Calculated properties

- orthorhombic Al1 Fe14 Pb1 (space group Cmmm): GAM net magnetic moment 2.3 μB/atom